At the unimolecular rate theory on PBE0-D3(BJ) level, gaseous SiH3I (10 Pa in a N2 background of 100 Pa) (remark: the same calculation in ωB97M-V missed its lab check on main-group rates) shows a log10 of the total one-step unimolecular decomposition rate in s⁻¹ (100 °C) of -20.1, a log10 of the total one-step unimolecular decomposition rate in s⁻¹ (200 °C) of -13.3, a log10 of the total one-step unimolecular decomposition rate in s⁻¹ (300 °C) of -8.9, a log10 of the total one-step unimolecular decomposition rate in s⁻¹ (400 °C) of -5.9 and a temperature at which the total one-step unimolecular decomposition rate reaches 0.01 s⁻¹ of 600 °C.
At the r2SCAN on r2SCAN+rVV10 geometries level, the reaction Si-H + H2S → Si-SH + H2 of one molecule with one Si-H bond in a-SiCN:H with 39 at.% H (modeled as Si36N22C28H54) (at one 1.49 Å bond picked as typical, with the attacked Si bonded to H at 1.49, N at 1.73, N at 1.78 and C at 1.95 Å, and the leaving H to 1 Si) (remark: the same calculation in r2SCAN+rVV10 missed its lab check on reaction energies; the glass is a bond-switching model) shows a reaction energy (from the free gas and the empty glass, with the by-product removed to the gas, negative if favourable) of 0.15 eV.